Simulation summary

When methoxo(methyl)bis(methylcyclopentadienyl)hafnium adsorbed on a full inhibitor layer of acetylacetone (enol) (bound by Hacac + NH2* → C5H7O2* + NH3; 3.4 per nm²), less one molecule per cell, on amorphous Si3N4 film surface with NH2 and NH site densities of 4.3 and 4.3 nm⁻², respectively (supercell area 1.16 nm², p_gas = 10 Pa) is calculated with transition-state theory on optB88-vdW//r2SCAN+rVV10 (remark: not checked against measurements; one patch of a glass that a learned potential made; the slab has a lower form; with estimated vibrations), the log10 of the equilibrium fractional coverage by the intact molecule, ignoring reactions (250 °C) is -4.2.
When a C atom (in C4H10Ga; bonded to 2 H, C and Ga; one of 2 alike) of reacted GaEt3 (split into C4H10FGa (with F from the slab, with no bond to the surface) and C2H5 (on Si)) on Si(100)-(2×1), with one F on each dimer atom (coverage 0.85 per nm²) is calculated with r2SCAN ΔSCF on r2SCAN+rVV10 geometries (remark: not checked against measurements; other products may be lower), the core-level C 1s binding-energy shift (relative to C bonded to 2 H, C and Ga in gaseous GaEt3) is 0.24 eV, the initial-state part of the C 1s shift (relative to C bonded to 2 H, C and Ga in gaseous GaEt3) is 1.47 eV and the final-state (screening) part of the C 1s shift (relative to C bonded to 2 H, C and Ga in gaseous GaEt3) is -1.23 eV.
When Sn on In's site next to a vacancy of Ga in InGaZnO4 (P2/m) (Ga and Zn ordered in rows, charge -1, spin 1/2, on the In site with 6 O at a mean 2.19 Å, about C1 symmetry, nucleus: O with 2 Ga at 1.91 Å and 1 Zn at 1.99 Å, 2.59 Å from the atom with the most spin) is calculated with r2SCAN on HSE06 geometries (remark: in a test radical the isotropic part was over 25% off the all-electron value), the isotropic ¹⁷O hyperfine coupling a is -7.75 MHz and the axial ¹⁷O hyperfine coupling b (A∥ = a + 2b) is -9.04 MHz.
We ran r2SCAN on r2SCAN+rVV10 geometries on reacted TiI4 (split into I3Ti (on Ni) and I (on Al and Ni)) on pristine NiAl (110) facet (coverage 1.08 × 10¹⁴ cm⁻²) (remark: other products may be lower) and found that its work function with the adsorbate is 4.49 eV.
We ran HSE on V_O defect in the interface region of a-HfO2 on a-In3GaZn2O8 (with the Fermi level at the a-In3GaZn2O8 VBM and O2 molecules as reference state, 5.0 Å into a-In3GaZn2O8 from interface 1, bonds to 3 gallium and 1 zinc) (remark: one site in one model; the defect moves or rebonds away from this site; a lower structure may be missing; not checked against measurements) and found that its formation energy (charge +2) is -2.37 eV.
When the complex formed by hydrogen in an interstitial position and a substitutional tin impurity at the hafnium site in monoclinic HfO2 (C1 geometry, q = -1) is calculated with PBEsol at r2SCAN's lattice, the mean distance from H to 2 Hf neighbours (for the defect's H) is 2.064 Å.
When IrF on H-precovered Ir(211) (5.5 H/nm²) (surface cell area 1.09 nm²) is calculated with optB88-vdW//rev-vdW-DF2 (remark: the same calculation in rev-vdW-DF2 missed its lab check on clean surfaces), the formation energy (against Ir(s), HF(g) and H2(g)) is 0.29 eV and the change in adsorption energy from the clean surface (positive if weaker) is 0.60 eV.
When interstitial C at the Σ3 (111)[1-10] symmetric tilt grain boundary in bcc W (one C atom per 0.17 nm² of boundary, pulled along its normal at 0 K with the lateral lattice held, 30-site bicrystal 4.5 Å across at its narrowest with boundaries 14 Å apart) is calculated with GGA-PBEsol (remark: not checked against measurements), the last normal stress before it first gives way is 40.8 GPa.
We ran r2SCAN-D4/SMD//B3LYP-D4 on the aqueous cleavage of the Ge-Ge bond of GeH2(GeH3)-GeH3 (a cluster model of germanium) by water (helped by ethylenediamine) (adduct-free direct pathway, 1 M etchant, 3 added explicit waters) (remark: this method missed its lab check; no saddle was found, so a constrained structure stands in for it) and found that its Gibbs energy of the first transition state relative to the separated reactants (Ge-O forms, Ge-Ge breaks and 2 H transfers, 25 °C) is 119.8 kJ/mol.
We ran transition-state theory on r2SCAN+rVV10 on the reaction Ru(dmbd)(CO)3 → Ru(dmbd)(CO)2* + CO* (Ru(dmbd)(CO)3 = tricarbonyl(2,3-dimethylbutadiene)ruthenium) at a full inhibitor layer of pyridine (bound by pyridine → C5H4N* + ½ H2; 4.7 per nm²) on clean Cu(111) surface (supercell area 1.48 nm², p_gas = 10 Pa) (remark: not checked against measurements; from a constrained structure, not a true saddle; the final products' energy is unknown; with estimated vibrations) and found that its log10 of the net rate per site in s⁻¹, ignoring competing reactions (150 °C) is -40.3, its log10 of the net rate per site in s⁻¹, ignoring competing reactions (250 °C) is -33.3 and its log10 of the net rate per site in s⁻¹, ignoring competing reactions (350 °C) is -28.5.
We ran CCSD(T)//ωB97X-D3(BJ) on gaseous AlHEt (name: ethylhydridoaluminium) (remark: not checked against measurements) and found that its vertical ionization energy is 7.28 eV, its vertical electron affinity is 0.74 eV, its adiabatic electron affinity is 1.06 eV and its anion vertical detachment energy is 1.30 eV.
When the gas-phase reaction SiH3(NiPr2) + NH3 → SiH3(NH2) + HNiPr2 is calculated with PBE0-D3(BJ) (remark: not checked against measurements; the barrier from the reactants' complex may be much higher), the activation enthalpy at 298 K (one step, from separated reactants) is 103.6 kJ/mol and the activation entropy at 298 K and 1 bar (one step, from separated reactants) is -171 J/(mol K).